Computed values

compound & space group & case & theory & remark & result \\
\hline
orthorhombic TaNbAsP & Imm2, #44 & (001) biaxial strain, ε∥ = +1.5%, ε⊥ = 0 & MACE-MPA-0 (machine-learned potential) & - & energy relative to the unstrained cell 10.91 meV/atom; mean in-plane stress, positive in tension 6.674 GPa \\
CoPd & R-3m & +1% uniaxial strain along [0001] & PET-OMat-S (machine-learned potential) & - & energy relative to the unstrained cell 1.104 meV/atom; uniaxial stress, positive in tension 2.607 GPa \\
rhombohedral Ca2MgZn3O6 & R3, #146 & (0001) in-plane biaxial strain of -3% & rigid-ion Morse (force field) & - & energy relative to the unstrained cell 9.162 meV/atom; mean in-plane stress, positive in tension -3.799 GPa \\
tetragonal NbW2Ge3Si3 & I4mm, #107 & (100) biaxial strain, ε∥ = +2%, ε⊥ = 0 & r²SCAN & doubtful & energy relative to the unstrained cell 15.50 meV/atom \\